Calculated properties

gas-phase reaction ZrCp(OiPr)3 → ZrCp(OH)(OiPr)2 + propene | PBE0-D3(BJ) | transition-state imaginary wavenumber (magnitude) 1833 cm^-1 | transition-state C-H bond length (bond being broken) 1.318 angstrom | transition-state O-C bond length (bond being broken) 2.009 angstrom | length of the incipient O-H bond at the first-order saddle point 1.332 angstrom
C₂H₆ on an unpassivated Si₀.₅Ge₀.₅(100) film surface, buckled dimers, primitive (2×2) reconstruction, adsorbed without dissociation, 0.82/nm² | rev-vdW-DF2//r2SCAN+rVV10 (remark: the same calculation in r2SCAN+rVV10 missed its lab check; one random arrangement of the alloy) | adsorbate binding energy E_b (more negative = stronger binding) -0.26 eV
ZnInGaO4 [R3m], interstitial Mg, ordered model, charge +2, no free-carrier scattering, 1e20 defects/cm³, averaged over directions | HSE06 (partly with r2SCAN force constants) + T-matrix and Boltzmann transport (remark: the same calculation in r2SCAN missed its lab check on dopants that give free carriers; the defect's scattering is probably a little low; the real, disordered material conducts heat much less well) | lattice thermal conductivity κ_L at 200 K 32.2 W m⁻¹ K⁻¹ | lattice thermal conductivity κ_L at 400 K 14.7 W m⁻¹ K⁻¹ | lattice thermal conductivity κ_L at 600 K 9.71 W m⁻¹ K⁻¹
rutile TiO₂ with 2 Ga_Ti and 1 V_O per 8-f.u. cell, lowest-energy arrangement considered, -2% biaxial epitaxial strain, (110) film, space group Cm, No. 8 | PBEsol (remark: not checked against measurements; for one orientation of the dopants) | elastic strain energy relative to the stress-free state 38.7 meV per formula unit | average in-plane stress (tensile positive) -10.1 GPa
PF₃⁻ + RuH fragmentation channel in DEA to gaseous RuH(PF₃) | r2SCAN-D4//ωB97X-D3(BJ) (remark: not checked against measurements) | reaction threshold energy from thermochemistry at 0 K 2.43 eV
wurtzite GaN with Gd on 16.7% of the cation sites, (0001) film at 0% biaxial strain, one quasi-random Ga40Gd8N48 cell, single domain | r2SCAN (remark: not checked against measurements) | piezoelectric constant e33 1.14 C/m² | piezoelectric constant e31 -0.52 C/m² | piezoelectric constant e15 -0.33 C/m² | piezoelectric stress constant e31,f of a clamped thin film -0.96 C/m²
ZB indium phosphide, interstitial Ni | DD-RSH-CAM | nearest-neighbor Ni-P distance (charge state +2) 2.50 angstrom | nearest-neighbor Ni-P distance (charge state +1) 2.50 angstrom
wurtzite gallium nitride, Fe replacing Ga, charge 0, spin 5/2, about C3v symmetry, nucleus: Ga with 4 N at 1.94 to 1.95 Å, 3.18 Å from the atom with the most spin, mean of 3 alike | PBEsol on HSE06 geometries (remark: the isotropic part lacks core polarization) | A_iso(⁶⁹Ga) 9.94 MHz | ⁶⁹Ga anisotropic hyperfine parameter b (A∥ = a + 2b) 1.23 MHz
monoclinic HfO2 [P21/c], C on O's site next to N on O's site, charge 0, spin 1/2, on the O site with 4 Hf at a mean 2.20 Å and the O site with 3 Hf at a mean 2.08 Å, about C1 symmetry, nucleus: Hf with 6 O at 2.07 to 2.19 Å and 1 N at 2.35 Å, 2.99 Å from the atom with the most spin | r2SCAN on HSE06 geometries (remark: this charge is never the stable one) | spin density integrated over the atom's Voronoi cell 0.028 electrons
reaction RuCp2(g) + 10 NH3(g) → Ru(s) + 10 HCN(g) + 15 H2(g) | RPBE//rev-vdW-DF2 (remark: this method missed its lab check, putting depositions too far uphill) | reaction energy without zero-point or thermal corrections 19.01 eV | Gibbs free energy change at 200 °C for gaseous reactants and products each at 1 bar 6.41 eV | Gibbs free energy change at 300 °C for gaseous reactants and products each at 1 bar 4.51 eV | Gibbs free energy change at 400 °C for gaseous reactants and products each at 1 bar 2.56 eV
CH₃ on Si-terminated CoSi₂(111) | RPBE//rev-vdW-DF2 (remark: the same calculation in rev-vdW-DF2 missed its lab check) | adsorption energy ΔE_ads (exothermic negative) -1.90 eV | E_form using CH₄ gas and H₂ gas as references 0.47 eV
amorphous In-Zn oxide (In:Zn = 1:5), O atom (bonded to 4 Zn at 1.92 to 2.12 Å) (the lower in coupling of 2 such), defect-free, quenched sample 1 | LAK on r2SCAN geometries (remark: such values missed their lab check; a learned potential made the glass) | ¹⁷O NMR quadrupolar coupling parameter C_Q -1.59 MHz
OH-terminated amorphous SiO₂ (4.1 OH nm⁻²), reaction O-H* + TiCl4 → O-TiCl3* + HCl at a full inhibitor layer of bis(dimethylamino)dimethylsilane (bound by SiMe2(NMe2)2 + H* → SiC4H12N* + C2H7N; 2.1 per nm²), less one molecule per cell,, supercell area of 1.45 nm² | rev-vdW-DF2//r2SCAN+rVV10 (remark: not checked against measurements; one patch of a glass that a learned potential made; the reference layer relaxed to a lower form; the slab has a lower form) | reaction energy before product desorption, relative to the separated reactants 0.06 eV | reaction energy to the fully separated products, referenced to the separated reactants 0.27 eV
gaseous GaO(OH), name: hydroxooxogallium | ωB97M-V//ωB97X-D3(BJ) | O 2p weight in the excess-electron MO of the relaxed anion 48 % | Ga 4s weight in the excess-electron MO of the relaxed anion 27 % | Ga 4p weight in the excess-electron MO of the relaxed anion 13 % | fraction of the relaxed anion's excess-electron orbital outside the occupied free-atom shells 8 % | rms radius of the anion orbital holding the extra electron after geometry relaxation 1.9 angstrom
gaseous Hf(NH2)2(NMe2), name: diamido(dimethylamido)hafnium | ωB97X-D3(BJ) | shortest center-to-ligand Hf-N distance 2.030 angstrom | longest Hf–N distance from the central atom to a ligand 2.047 angstrom | bond angle ∠(N–Hf–N) 120 degrees
reaction Rh(hfac)(CO)2(g) + 8/7 (CH3)3CNH2(g) → Rh(s) + 45/14 C2H2(g) + 8/7 HCN(g) + 4 CO(g) + 6 HF(g), hfac: hexafluoroacetylacetonate | ωB97M(2) with measured sublimation enthalpies (remark: the same calculation in ωB97M-V missed its lab check) | reaction enthalpy at 298 K 9.13 eV